Computed values

GGA-PBE predicts that WO2 in P21/c has an average distance from the W site to its 7 nearest neighbors of 2.090 angstrom. r²SCAN gives HfTiW2Si4 in Pm an average distance from the W site to its 7 nearest neighbors of 2.610 angstrom.